At the r2SCAN level, cubic AlRuFeTa (F-43m, No. 216) shows a theoretical density of 11.09 g cm⁻³, an E_compound − E_competing phases of 31 meV atom⁻¹ and an energy of cohesion of 6.16 eV per atom.
At the r2SCAN level, monoclinic WZnSr2O6 shows a theoretical density of 6.92 g cm⁻³, an E_compound − E_competing phases of -12 meV atom⁻¹ and an energy of cohesion of 5.72 eV per atom.